DFT results

monoclinic HfO2 (space group P21/c), B on Hf's site, charge +3, B relaxed off the site, like an interstitial beside a vacancy by r²SCAN => B–O distance (4th nearest O among the neighbors of B and of its original site) 2.08 Å, radial force constant for the 4th shortest B–O contact (counting O atoms neighbouring B or its unrelaxed site) -2.8 eV/Å², B–O distance (5th nearest O among the neighbors of B and of its original site) 2.76 Å, radial force constant for the 5th shortest B–O contact (counting O atoms neighbouring B or its unrelaxed site) 0.2 eV/Å², B–O distance (6th nearest O among the neighbors of B and of its original site) 2.91 Å, radial force constant for the 6th shortest B–O contact (counting O atoms neighbouring B or its unrelaxed site) -0.1 eV/Å²